Computed values

crystal & functional & remark & AF thermal conductivity at room temperature [W/(m·K)] & D$_{th}$ at room temperature [mm²/s] \\
\hline
Ge$_{0.2}$Te$_{0.58}$Se$_{0.22}$ glass & r2SCAN+rVV10 & a learned potential made the glass; this method failed its lab check; its conductivities tend to be low & 0.123 & 0.105 \\
Si–B–C glass (34 at.% Si, 44 at.% B and 22 at.% C, 2.098 g/cc) & r2SCAN+rVV10 & a learned potential made the glass; the alloy has partly unmixed; this method failed its lab check; its conductivities tend to be low & 0.889 & 0.465 \\
Ge$_{0.34}$Te$_{0.42}$Se$_{0.24}$ glass & r2SCAN+rVV10 & a learned potential made the glass; this method failed its lab check; its conductivities tend to be low & 0.135 & 0.109 \\
Si-H-N glass (19 at.% H and 18 at.% N, balance Si, 2.310 g/cc) & r2SCAN+rVV10 & a learned potential made the glass; this method failed its lab check; its conductivities tend to be low & 0.688 & 0.383 \\
Ge$_{0.33}$Si$_{0.34}$Se$_{0.33}$ glass & r2SCAN+rVV10 & a learned potential made the glass; this method failed its lab check; its conductivities tend to be low & 0.241 & 0.161 \\
amorphous As5Se63Te32 & r2SCAN+rVV10 & a learned potential made the glass; this method failed its lab check; its conductivities tend to be low & 0.141 & 0.113 \\
Hf$_{0.63}$La$_{0.37}$O$_{1.815}$ glass & r2SCAN+rVV10 & a learned potential made the glass; this method failed its lab check; its conductivities tend to be low & 0.782 & 0.333 \\
In$_{0.73}$Sn$_{0.27}$O$_{1.64}$ glass & r2SCAN+rVV10 & a learned potential made the glass; this method failed its lab check; its conductivities tend to be low & 0.791 & 0.319 \\
Si$_{0.41}$Al$_{0.38}$Ca$_{0.21}$O$_{1.6}$ glass & r2SCAN+rVV10 & a learned potential made the glass; this method failed its lab check; its conductivities tend to be low & 0.969 & 0.471 \\
Bi$_{0.64}$Ba$_{0.36}$O$_{1.32}$ glass & r2SCAN+rVV10 & a learned potential made the glass; this method failed its lab check; its conductivities tend to be low & 0.407 & 0.233 \\
In–Ge–Te glass (20 at.% In, 50 at.% Ge and 30 at.% Te) & r2SCAN+rVV10 & a learned potential made the glass; this method failed its lab check; its conductivities tend to be low & 0.202 & 0.143 \\
Si–B glass (89 at.% Si and 11 at.% B, 2.267 g/cc) & r2SCAN+rVV10 & a learned potential made the glass; this method failed its lab check; its conductivities tend to be low & 0.756 & 0.440 \\
In$_{0.06}$Se$_{0.94}$ glass & r2SCAN+rVV10 & a learned potential made the glass; this method failed its lab check; its conductivities tend to be low & 0.133 & 0.103 \\
C-B-H glass (12 at.% B and 9 at.% H, balance C, 2.801 g/cc) & r2SCAN+rVV10 & a learned potential made the glass; the glass is under strong stress; this method failed its lab check; its conductivities tend to be low & 2.03 & 0.969 \\
Y$_{0.7}$Al$_{0.11}$Zr$_{0.1}$Hf$_{0.09}$O$_{1.595}$ glass & r2SCAN+rVV10 & a learned potential made the glass; this method failed its lab check; its conductivities tend to be low & 0.897 & 0.379 \\
Si$_{0.69}$P$_{0.21}$Sr$_{0.1}$O$_{2.005}$ glass & r2SCAN+rVV10 & a learned potential made the glass; the cells have voids; this method failed its lab check; its conductivities tend to be low & 0.753 & 0.434 \\
Ta$_{0.74}$Ti$_{0.26}$O$_{2.37}$ glass & r2SCAN+rVV10 & a learned potential made the glass; this method failed its lab check; its conductivities tend to be low & 0.755 & 0.328 \\
Si$_{0.29}$As$_{0.38}$Se$_{0.33}$ glass & r2SCAN+rVV10 & a learned potential made the glass; this method failed its lab check; its conductivities tend to be low & 0.170 & 0.125 \\
Al$_{0.61}$P$_{0.25}$Si$_{0.14}$O$_{1.82}$ glass & r2SCAN+rVV10 & a learned potential made the glass; this method failed its lab check; its conductivities tend to be low & 0.988 & 0.481 \\
SiZrO$_x$N$_y$ glass (Si:Zr = 75:25, O:N = 41:59) & r2SCAN+rVV10 & a learned potential made the glass; this method failed its lab check; its conductivities tend to be low & 0.963 & 0.471 \\
amorphous Al68Mg22Si10 oxide & r2SCAN+rVV10 & a learned potential made the glass; this method failed its lab check; its conductivities tend to be low & 1.42 & 0.581 \\
Ga$_{0.2}$As$_{0.44}$Se$_{0.36}$ glass & r2SCAN+rVV10 & a learned potential made the glass; this method failed its lab check; its conductivities tend to be low & 0.174 & 0.118 \\
Zn$_{0.8}$Si$_{0.2}$O$_{1.2}$ glass & r2SCAN+rVV10 & a learned potential made the glass; this method failed its lab check; its conductivities tend to be low & 0.696 & 0.270 \\
C-H-Si-N glass (20 at.% H, 10 at.% Si and 7 at.% N, balance C, 2.733 g/cc) & r2SCAN+rVV10 & a learned potential made the glass; the glass is under strong stress; this method failed its lab check; its conductivities tend to be low & 1.44 & 0.701 \\